Calculated properties

With ωB97M-V//ωB97X-D3(BJ), we obtain for the reaction CHFBr2(g) + e⁻ → CFBr2⁺(g) + H(g) + 2e⁻ a thermochemical threshold energy at 0 K of 12.04 eV.
With PBE0-D3(BJ)//ωB97X-D3(BJ), we obtain for the gas-phase ion-pair formation e⁻ + InMe(OtBu) → InMe⁺ + OtBu⁻ + e⁻ (remark: not checked against measurements) a thermochemical threshold energy at 0 K of 7.52 eV.
With r2SCAN-D4//ωB97X-D3(BJ), we obtain for gas-phase negative ion formation via e⁻ + SbO(OH) → Sb(OH)⁻ + O (remark: not checked against measurements) a thermochemical threshold energy at 0 K of 3.82 eV.
Calculations on gas-phase negative ion formation via e⁻ + CrOF2 → CrOF⁻ + F with PBE0-D3(BJ)//ωB97X-D3(BJ) (remark: not checked against measurements) yield a thermochemical threshold energy at 0 K of 3.22 eV.
Calculations on the gas-phase dissociative ionization e⁻ + SiH2F(NsBu2) → SiH2(NsBu2) + F⁺ + 2 e⁻ with B2GP-PLYP-D3(BJ)//ωB97X-D3(BJ) (remark: not checked against measurements) yield a thermochemical threshold energy at 0 K of 23.99 eV.
Calculations on the gas-phase EI fragmentation pathway SOF + e⁻ → SF + O⁺ + 2e⁻ with B2GP-PLYP-D3(BJ)//ωB97X-D3(BJ) (remark: not checked against measurements) yield a thermochemical threshold energy at 0 K of 18.93 eV.
Calculations on the gas-phase dissociative ionization e⁻ + MoO2Me → MoO2 + CH3⁺ + 2 e⁻ with ωB97M-V//ωB97X-D3(BJ) (remark: not checked against measurements) yield a thermochemical threshold energy at 0 K of 12.73 eV.
Calculations on the gas-phase dissociative ionization e⁻ + ZrCl3(OEt) → ZrCl3⁺ + OEt + 2 e⁻ with B2GP-PLYP-D3(BJ)//ωB97X-D3(BJ) (remark: not checked against measurements; a structure keeps a stray imaginary mode) yield a thermochemical threshold energy at 0 K of 12.96 eV.